Within LAK on r2SCAN geometries, a Ga atom (bonded to 4 O at 1.82 to 1.91 Å) in amorphous InGaZnO4 cooled from the melt at 270 K/ps (sample 1, generated by quenching, no defect introduced) (remark: such values missed their lab check; a learned potential made the glass) is found to have a nuclear quadrupole coupling constant C_Q of ⁷¹Ga of 18.4 MHz. the product complex of the gas-phase protolysis Ru(EtCp)(dmpd) + HI → Ru(EtCp)I + Hdmpd (singlet; Hdmpd: 2,4-dimethyl-1,3-pentadiene, dmpd: 2,4-dimethylpentadienyl) was studied in ωB97X-D3(BJ), where its S − S(separated reactants) at 298 K and 1 bar equals -154.2 J/(mol K) and its net Hirshfeld charge on the first reactant moiety equals 0.23 e. a Zn vacancy with added 2 H near the interface of amorphous Al2O3 on amorphous InGaZn4O7 (2.4 Å into the amorphous InGaZn4O7 from interface 1) was studied in HSE06 (remark: one site in one model; shallow levels aren't counted), where its equilibrium trap charge state with EF at Ev of a-InGaZn4O7 equals 1 e and its stable charge state with the Fermi level at the conduction band minimum of a-InGaZn4O7 equals 0.00 e. Within rev-vdW-DF2, MoH2(cyclo[CCHCHCHCH])Cp adsorbed on Si-terminated hexagonal MoSi2(10-11) is found to have a q_Bader(ads) of -0.93 e, a ΔΦ (after minus before adsorption) at one adsorbate per 1.78 nm² of -0.91 eV and a highest adsorbate normal-mode frequency (harmonic approximation) of 3160 cm^-1. Within optB88-vdW on rev-vdW-DF2 geometries, an ordered monolayer of the thiol C2H6S (R-SH → RS* + ½ H2, R = ethyl) on bare (100) surface of TiN (remark: not checked against measurements; a small difference, which magnifies errors) is found to have a grafting energy per additional molecule between grafting densities of 3.20 and 3.74 nm⁻² (negative = favourable) of -1.3 eV and a grafting energy per additional molecule between grafting densities of 3.74 and 4.48 nm⁻² (negative = favourable) of -1.5 eV. The point defect I(As) in zinc-blende aluminum arsenide was studied in DD-RSH-CAM (remark: a charge may not be stable), where its zero-phonon line for hole capture in charge state +1 equals 1.77 eV, its reorganization energy for hole capture by the q = +1 defect equals 0.55 eV, its mean energy of the phonons coupled to hole capture by a centre of charge +1 equals 24 meV, its S (Huang–Rhys, lower bound) for h⁺ capture at q = +1 equals 22.7, its classical barrier for nonradiative hole capture in charge state +1 equals 0.68 eV and its PL band maximum ħω_max for radiative capture of a VBM hole in charge state +1 equals 1.22 eV. Within RPBE ΔSCF on r2SCAN+rVV10 geometries, a C atom (bonded to 2 O and C) of intact adsorbed tBuCOOH on bare Ru(0001) (coverage 0.99 per nm²) (remark: its lab check passed, but had no case like this) is found to have a BE(C 1s) relative to the Fermi edge with single-line experimental calibration of 287.18 eV. Within scalar-relativistic r2SCAN, the isolated neutral Y–Xe diatomic system (lowest-energy electronic state found) is found to have an energy spacing of the two most stable electronic configurations identified at an interatomic distance of 2.4 Å of 0.14 eV, an energy spacing of the two most stable electronic configurations identified at an interatomic distance of 2.6 Å of 0.19 eV, an energy spacing of the two most stable electronic configurations identified at an interatomic distance of 2.8 Å of 0.21 eV, an energy spacing of the two most stable electronic configurations identified at an interatomic distance of 3 Å of 0.20 eV, an energy spacing of the two most stable electronic configurations identified at an interatomic distance of 3.25 Å of 0.18 eV and an energy spacing of the two most stable electronic configurations identified at an interatomic distance of 3.5 Å of 0.14 eV. Within r2SCAN+rVV10, the reaction MoO2(acac)2 → C10H13MoO6* + H* (by C-H scission; MoO2(acac)2 = bis(acetylacetonato)dioxomolybdenum) at a full inhibitor layer of bis(dimethylamino)dimethylsilane (bound by SiMe2(NMe2)2 → SiC6H17N2* + ½ H2; 2.0 per nm²), less one molecule per cell, on bare Mo(110) (1.54 nm² cell) is found to have an interatomic distance between the reacting carbon and hydrogen atoms at the transition state of 1.61 angstrom, an interatomic distance between the reacting hydrogen and molybdenum atoms at the transition state of 1.87 angstrom and an interatomic distance between the reacting carbon and molybdenum atoms at the transition state of 2.47 angstrom. the cleavage by aqueous H3PO4 of the Si–O bond in the PSG cluster model Si(OH)3-OPO(OH)2 (3 extra explicit H2O, [etchant] = 1 M, associative alternative to the lowest pathway found) was studied in r2SCAN-D4/SMD//B3LYP-D4 (remark: this method missed its lab check), where its ΔG‡ at 25 °C (maximum rise in G from the reactants or any prior minimum) equals 40.4 kJ mol⁻¹. Within r2SCAN+rVV10, a surface Si atom (bonded to 4 Ni and Si, and to O of the adsorbate; 0.1 Å below the adsorbate-free surface's top heavy atom) beside reacted Cr(CO)6 (split into C5CrO5 (on Ni and Si) and CO (on Ni)) on clean NiSi(010) slab (Miller indices referred to the Pnma cell with b shortest) (adsorbed at an areal density of 0.89/nm²) (remark: the thin slab distorts; the surface is metastable, as it has a lower form; other products may be lower) is found to have a smallest bonded Si–Ni distance of 2.23 angstrom, a maximum Si–Ni bond length of 2.41 angstrom, a silicon–silicon bond length of 2.43 angstrom and a Si–O(ads) bond length of 1.88 angstrom. polar orthorhombic (Pca21) HfO2 with Al on 12.5% of the cation sites and compensating vacancies on 3.12% of the O sites ((001) film at +2% biaxial strain, one quasi-random Hf28Al4O62 cell) was studied in r2SCAN+rVV10 (remark: not checked against measurements; a more distorted form of the stress-free polar phase is lower), where its a-axis lattice constant equals 5.353 angstrom, its b lattice parameter equals 5.073 angstrom and its lattice parameter c equals 4.977 angstrom. the reactant-complex minimum on the gas-phase potential energy surface for the oxidative addition Rh(CH2CHCH2)(CO) + Si2H6 → Rh(CH2CHCH2)(SiH3)2(CO) (spin multiplicity 1) was studied in ωB97X-D3(BJ), where its S − S(separated reactants) at 298 K and 1 bar equals -164.8 J/(mol K), its length of the additional Rh-H bond between the two reactants equals 1.63 angstrom, its MBO(Rh–H) for the additional bond between reactants 1 and 2 equals 0.51 and its net Hirshfeld charge on the first reactant moiety equals 0.13 e. Within PBEsol (partly with r2SCAN force constants) + T-matrix and Boltzmann transport, the point defect In(C) in cubic diamond (carbon) (defect charge -1, carrier-phonon scattering not included) (remark: the same calculation in r2SCAN missed its lab check on dopants that give free carriers; from a small supercell, whose images affect the defect strongly) is found to have a lattice contribution to the thermal conductivity at 300 K with 1 × 10¹⁷ defects per cm³ of 2280 W/(m K), a lattice thermal conductivity κL (300 K, 1e18 defects/cm³) of 2110 W/(m K), a κL at 300 K with 1 × 10¹⁹ defects/cm³ of 1440 W/(m K) and a κL at 300 K with 1 × 10²⁰ defects/cm³ of 470 W/(m K). Within BEEF-vdW on rev-vdW-DF2 geometries, an ordered monolayer of the silanetriol C11H26O4Si (O-H* + R-Si(OH)3 → O-Si(OH)2R* + H2O, R = 11-hydroxyundecyl) on β-Si3N4(0001) with 6.0 OH and 6.0 NH per nm² (remark: this kind of calculation missed its lab check; the silanes aren't cross-linked) is found to have a coverage Γ with the lowest energy per adsorbed molecule (2 or 4) of 2.00 molecules/nm². Within RPA on r2SCAN's orbitals, an extra Na atom in amorphous Ga2O3 (charge +1, mean over cells) (remark: not checked against measurements; a learned potential made the glass; from 1 of 2 cells) is found to have a shift relative to r2SCAN in the migration barrier over 10 Å from the lowest site of 0.12 eV. Within LAK on r2SCAN geometries, an O atom (bonded to 3 In and 1 Zn; to 2 In and 2 Zn without the defect; 2.06 Å from the defect) at an O vacancy holding one H (charge -1; as H on metal; the missing O was bonded to 1 In, 1 Ga and 1 Zn; nearest metals Ga at 1.6 Å, In at 2.2 Å, Zn at 2.9 Å, In at 3.3 Å and In at 3.5 Å) in amorphous indium gallium zinc oxide with an atomic ratio of In:Ga:Zn = 5:1:6 (remark: such values missed their lab check; a learned potential made the glass; it may ionize in a larger cell; metals trap two of the electrons, and in HSE06 such forms are almost never as stable as charge +1) is found to have a ¹⁷O quadrupolar coupling constant C_Q of -1.46 MHz. The reaction In(CH3)3(g) + NH2* → NH(In(CH3)2)* + CH4(g) (exchange with a surface group; the two bonds swap partners) at a surface In atom on otherwise hydrogen-covered InN(0001) surface (θ(H) = 3/4, H adsorbed on a neighbouring In atom, in-plane cell area 1.30 nm²) was studied in RPBE//r2SCAN+rVV10 (remark: not checked against measurements; a lower path may exist; the surface rearranged as it relaxed), where its energy barrier measured from the adsorbed state equals 1.15 eV, its ETS relative to separated reactants equals 1.46 eV, its ΔE‡_rev (adsorbed products) equals 1.92 eV and its effective energy barrier including the desorption step (largest climb from any state to any later state) equals 1.46 eV. Within CCSD(T)//ωB97X-D3(BJ), the reaction Ir(O)H2(g) + e⁻ → Ir(O)H⁻(g) + H(g) (remark: not checked against measurements; some of this molecule's thresholds have a large triples correction) is found to have an Eth (thermochemical, 0 K) of 0.77 eV. zinc substituting for tin in a free-standing black-phosphorus-like puckered SnS monolayer was studied in HSE06 (remark: depends on the cell's size; the defect holds the carrier little better than the perfect sheet does; one charge is never the lowest in HSE06 (negative U); such values missed their lab check), where its (0/+) level relative to the valence band maximum equals -0.09 eV, its donor ionization energy (0/+) equals 2.32 eV and its CTL (+1/0) w.r.t. vacuum equals -5.30 eV. Within LDA, wurtzite AlN with 16.7% B on the cation sublattice ((0001) layer biaxially strained by +2%, one Al40B8N48 quasirandom cell, no configurational averaging) (remark: the same calculation in HSE06 missed its lab check) is found to have a calculated energy gap (counting any defect levels) of 4.14 eV. the reactant complex of the gas-phase reaction HfCpCl3 + Si(NH2)(OSiH3)3 → Hf(NH2)CpCl2 + SiCl(OSiH3)3 (singlet; second reactant: a molecular model of an amino group on oxide; surface modeled: silicon oxynitride) was studied in ωB97X-D3(BJ), where its r(Hf–Cl) of the scissile bond equals 2.48 angstrom, its Mayer bond order of the Hf–Cl bond broken in the reaction equals 0.92, its r(Si–N) of the scissile bond equals 1.75 angstrom, its Mayer bond order of the Si–N bond broken in the reaction equals 1.06, its Hf–N distance (bond formed in the reaction) equals 2.39 angstrom and its Mayer bond order of the Hf–N bond formed in the reaction equals 0.51. wurtzite Al0.67Sc0.33N with Hf on 4.17% of the cation sites and C on 4.17% of the anion sites (stress-free, Al30Sc16Hf2C2N46 SQS supercell, one configuration) was studied in r2SCAN+rVV10, where its density equals 3.779 g/cm^3, its effective polar phonon wavenumber perpendicular to c equals 607 cm^-1 and its effective polar phonon frequency (∥ c) equals 456 cm^-1. the isolated neutral C–Tl diatomic system (lowest-energy electronic state found) was studied in scalar-relativistic r2SCAN, where its HOMO level at 0.5 Å separation equals -6.15 eV, its HOMO level at 0.6 Å separation equals -5.31 eV, its HOMO level at 0.7 Å separation equals -5.20 eV, its HOMO level at 0.8 Å separation equals -5.26 eV, its HOMO level at 0.9 Å separation equals -5.35 eV and its HOMO level at 1 Å separation equals -5.46 eV.